Computed values

Ru3Co4 (100) surface (C2/m, monoclinic), film 8.2 angstroms in thickness by DFT (r2SCAN) (remark: doubtful: it includes the strain energy of another functional's geometry) => surface formation energy 2.89 J m⁻²
HfTaN2 (11-20) surface (P-6m2, hexagonal), film 7.5 angstroms in thickness by DFT (LDA) => surface formation energy 3.00 J m⁻²
TiNbO4 (100) surface (I-4m2, tetragonal), film 7.8 angstroms in thickness by DFT (LDA) (remark: doubtful: it includes the strain energy of another functional's geometry) => surface formation energy 0.92 J m⁻²
CoPdSi2 (100) surface (P21, monoclinic), film 13.8 angstroms in thickness by DFT (r2SCAN) (remark: doubtful: it includes the strain energy of another functional's geometry) => surface formation energy 0.92 J m⁻²
CaC2-I (110) surface (I4/mmm, tetragonal), film 10.8 angstroms in thickness by SevenNet-l3i5 (machine-learned potential) => surface formation energy 0.33 J m⁻²
wurtzite AlP (P63mc), (10-10) surface, 10.0 Å film by revTPSS (remark: doubtful: it includes the strain energy of another functional's geometry) => surface formation energy 0.81 J m⁻²
Ta5VC6 (100) surface (C2/m, monoclinic), film 13.2 angstroms in thickness by DFT (PBE) (remark: doubtful: it includes the strain energy of another functional's geometry) => surface formation energy 1.33 J m⁻²
ScTaC2 (11-20) surface (R-3m, rhombohedral), film 6.3 angstroms in thickness by r²SCAN+SOC (remark: doubtful: it includes the strain energy of another functional's geometry) => surface formation energy 3.20 J m⁻²
c-BN (110) surface, film 5.1 angstroms in thickness by DFT (PBEsol) (remark: doubtful: it includes the strain energy of another functional's geometry) => surface formation energy 3.03 J m⁻²
GeSc2SeTe3 (010) surface (Imm2, orthorhombic), film 5.7 angstroms in thickness by DFT (LDA) => surface formation energy 0.37 J m⁻²
Zr2TiN3 (001) surface (Immm, orthorhombic), film 18.9 angstroms in thickness by DFT (PBEsol) => surface formation energy 2.90 J m⁻²
Sn3SiGe2C6 (010) surface (Cm, monoclinic), film 5.1 angstroms in thickness by MACE-MPA-0+D3(BJ) (machine-learned potential) => surface formation energy 1.54 J m⁻²
anatase IrO2 (001) surface, film 7.2 angstroms in thickness by MACE-MPA-0 (machine-learned potential) => surface formation energy 1.37 J m⁻²
Mo (111) surface, film 4.6 angstroms in thickness by DFT (PBE) => surface formation energy 2.97 J m⁻²; vs measured: Mo (bcc, Im-3m): mean surface energy = 2.2 J/m²
WMoSi4 (100) surface (Cmmm, orthorhombic), film 9.0 angstroms in thickness by WC (remark: doubtful: it includes the strain energy of another functional's geometry) => surface formation energy 2.43 J m⁻²
CsCl-type ScAg (110) surface, film 12.2 angstroms in thickness by r²SCAN+rVV10 (remark: doubtful: it includes the strain energy of another functional's geometry) => surface formation energy 1.41 J m⁻²